First-principles data

* Y3GaTe2 in C2/m: HSE calculated VBM–CBM gap 0.0 eV
* NaRhCd3 in Cmmm: r²SCAN mass per unit volume 6.62 g cm⁻³, cohesive energy 1.99 eV per atom, DOS at the Fermi level 0.476 per eV per atom
* CuFeO3(0001) surface in R-3: r²SCAN E_surf 0.8 J/m^2
* Ca3SbP in Pm-3m: r²SCAN bulk modulus B_0 41 GPa
* antiperovskite Sc3AlC in Pm-3m: r²SCAN formation energy per atom -0.7 eV per atom
* CaGa2 in P63/mmc, no spin: r²SCAN bulk modulus B_0 55 GPa
* Li2SiO3 in Cmc21: r²SCAN bulk modulus B_0 82 GPa
* beta-Ge3N4: HSE calculated VBM–CBM gap 3.7 eV